Calculated properties

rev-vdW-DF2 run on cupric oxide (CuO) in P4/nmm, no. 129 finished: a-axis lattice constant = 3.840 angstrom, cell parameter along the c axis = 3.208 angstrom, mass per unit volume = 5.587 g/cm3, mean nearest-neighbour distance = 1.946 angstrom, shortest Cu nearest-neighbor distance = 1.946 angstrom [experimental value: CuO (tenorite, C2/c): density = 6.4 g/cm³]